Calculated properties

Crystal; Space group; Functional; Remark; Result
Y2Cu4ZnGe3; #115; r2SCAN; metallic, and in good metals electrons carry most of the heat; "bulk/shear modulus ratio 1.98; longitudinal elastic wave velocity (vl) 5.09 km/s; sound velocity vT (shear mode) 2.80 km/s; Debye velocity 3.12 km/s; Debye characteristic temperature 364 K; glass limit of κ_lat 0.92 W/mK"
BaCa2Au3; Cmmm; r2SCAN; -; compression modulus 47 GPa